First-principles data

With LAK on r²SCAN geometries, we obtain for an In atom (bonded to 6 O; 3.11 Å from the defect) at interstitial H (charge -1; as H on metal; nearest metals Zn at 1.8 Å, In at 1.9 Å, Zn at 2.5 Å, Ga at 2.8 Å and In at 3.1 Å) in low-density non-crystalline InGaZnO₄ (mass density 5.53 g/cm³) (remark: such values missed their lab check, which had only other elements; a learned potential made the glass; usually not the lowest form at this charge) a QCC C_Q for In-115 of 234 MHz.